When the (1 1 0) surface of Si2CGe in No. 42 (13.0 Å slab) is calculated with r²SCAN, the surface energy is 1.15 J/m².
When the (101) surface of B11 TiAg in P4/nmm (10.8 Å film) is calculated with HISS (remark: doubtful: it includes the strain energy of another functional's geometry), the surface energy is 1.92 J/m².
We ran PET-OMat-S (machine-learned potential) on the (1 0 0) surface of BaIrPdIn2 in No. 129 (9.3 Å slab) and found that its surface energy is 0.65 J/m².
When the (0 0 1) surface of V2TiO5 in No. 63 (4.9 Å slab) is calculated with PET-OMat-S (machine-learned potential), the surface energy is 1.21 J/m².
When the (0 0 1) surface of Sr5Ca2 in No. 15 (10.6 Å slab) is calculated with WC (remark: doubtful: it includes the strain energy of another functional's geometry), the surface energy is 0.69 J/m².
When the (11-20) surface of Mg2Pb3S3Se2 in R3m (8.1 Å film) is calculated with HISS+SOC (remark: doubtful: it includes the strain energy of another functional's geometry), the surface energy is 0.24 J/m².
We ran r²SCAN on the (0 1 0) surface of ScAgTe2O8 in No. 65 (3.6 Å slab) and found that its surface energy is 0.47 J/m².
When the (1 1 0) surface of BaIr8P4 in No. 87 (22.0 Å slab) is calculated with r²SCAN, the surface energy is 1.85 J/m².
We ran rSCAN on the (0 1 0) surface of MgPb2SSe2 in No. 44 (5.9 Å slab) (remark: doubtful: it includes the strain energy of another functional's geometry) and found that its surface energy is 0.14 J/m².
When the (1 0 0) surface of Sr2As in No. 139 (11.9 Å slab) is calculated with PET-OMat-S (machine-learned potential), the surface energy is 0.33 J/m².
When the (100) surface of MgCdZn2O4 in I-4m2 (6.6 Å film) is calculated with r²SCAN, the surface energy is 0.73 J/m².
When the (110) surface of Rh3Co7 in Amm2 (7.8 Å film) is calculated with r²SCAN, the surface energy is 2.34 J/m².
When the (1 0 0) surface of Hg3STe2 in No. 44 (11.2 Å slab) is calculated with PET-OMat-S (machine-learned potential), the surface energy is 0.10 J/m².
We ran PBEsol+U on the (010) surface of ZrTiO4 in P2/c (10.2 Å film) (remark: doubtful: it includes the strain energy of another functional's geometry) and found that its surface energy is 0.81 J/m².
When the (0 0 1) surface of IrRh8 in No. 139 (3.8 Å slab) is calculated with LDA (remark: doubtful: it includes the strain energy of another functional's geometry), the surface energy is 3.22 J/m².
We ran r2SCAN+SOC on the (110) surface of ScHfRhZn in P4mm (6.9 Å film) and found that its surface energy is 1.60 J/m².
When the (11-20) surface of InAlPSb in No. 156 (8.5 Å slab) is calculated with r2SCAN+D3(BJ)+SOC (remark: doubtful: it includes the strain energy of another functional's geometry), the surface energy is 0.56 J/m².
We ran LDA on the (1 1 0) surface of NbNiSn in No. 216 (6.3 Å slab) and found that its surface energy is 1.90 J/m².
When the (1 0 1) surface of rutile IrO2 (5.2 Å slab) is calculated with r2SCAN+D3(BJ), the surface energy is 2.15 J/m².
We ran HSE06 on the (11-20) surface of SrPb2Te3 in No. 164 (11.5 Å slab) and found that its surface energy is 0.44 J/m².
When the (0 1 0) surface of MgCdS2 in No. 33 (8.1 Å slab) is calculated with TPSS (remark: doubtful: it includes the strain energy of another functional's geometry), the surface energy is 0.42 J/m².
We ran HSE06 on the (001) surface of monoclinic NaSbS2 in C2/c (5.7 Å film) and found that its surface energy is 0.14 J/m².
When the (0 1 0) surface of Cs2PdAuO4 in No. 38 (13.0 Å slab) is calculated with BLYP (remark: doubtful: it includes the strain energy of another functional's geometry), the surface energy is 0.16 J/m².
When the (11-20) surface of Hf4C2AsTe in P-6m2 (5.1 Å film) is calculated with SevenNet-l3i5 (machine-learned potential), the surface energy is 1.43 J/m².
We ran r²SCAN on the (11-20) surface of Zr4RuAlC2 in No. 187 (4.9 Å slab) and found that its surface energy is 2.16 J/m².
When the (1 0 0) surface of Na3Tl2Br5 in No. 12 (6.3 Å slab) is calculated with PET-MAD-S 1.6 (machine-learned potential), the surface energy is 0.25 J/m².
We ran r2SCAN+D4 on the (0 1 0) surface of Cd5SSe2Te2 in No. 8 (8.8 Å slab) (remark: doubtful: it includes the strain energy of another functional's geometry) and found that its surface energy is 0.39 J/m².
When the (1 0 0) surface of Nb7Mo in No. 139 (11.5 Å slab) is calculated with r2SCAN+D3(BJ)-ATM, the surface energy is 2.57 J/m².
When the (0001) surface of Ag8Cu in P-31m (13.9 Å film) is calculated with PBEsol, the surface energy is 1.03 J/m².
We ran r²SCAN on the (1 1 0) surface of Au6InSn3 in No. 36 (13.9 Å slab) (remark: doubtful: it includes the strain energy of another functional's geometry) and found that its surface energy is 0.40 J/m².
We ran HSE06 on the (110) surface of Ir3InAl2 in P4/mmm (4.2 Å film) (remark: doubtful: it includes the strain energy of another functional's geometry) and found that its surface energy is 2.26 J/m².
We ran r2SCAN+SOC on the (1 0 1) surface of Pt2Ag3 in No. 139 (8.3 Å slab) (remark: doubtful: it includes the strain energy of another functional's geometry) and found that its surface energy is 1.33 J/m².